DFT results

Sc2Ni6B (Fm-3m) by GGA-PBEsol => formation energy per atom -0.53 eV per atom
PuPt (Pm-3m) by DFT-LDA (remark: doubtful: it includes the strain energy of another functional's geometry) => formation energy per atom -0.67 eV per atom
Cu3Au-type PdCu3 by DFT-LDA => formation energy per atom -0.08 eV per atom
InB3N2Sb2 (Pmm2, No. 25) by r2SCAN+rVV10 => formation energy per atom 0.84 eV per atom
Sr3ZrFeRuO9 (P3m1, No. 156) by r²SCAN => formation energy per atom -2.63 eV per atom
Ba7Al3O2 (Cmmm, No. 65) by GGA-PBEsol => formation energy per atom -0.94 eV per atom
ScSi2 (P6/mmm, No. 191) by r2SCAN-L => formation energy per atom -0.30 eV per atom
HfNb2Sn (P2_1/m, No. 11) by r²SCAN => formation energy per atom -0.21 eV per atom